[DFT (PBEsol)] Pt2Ge (P31m), neutral Ge vacancy defect (site 1 of 2), 27-atom cell: mean outward shift of the defect site's first shell of neighbours = -0.095 Å, largest shift of a host atom = 0.566 Å
[r²SCAN+rVV10] hexagonal Ge2Bi2Te5 (P-3m1), neutral Te vacancy defect (next to 6 Ge), 36-atom cell: mean outward shift of the defect site's first shell of neighbours = -0.054 Å, largest shift of a host atom = 0.156 Å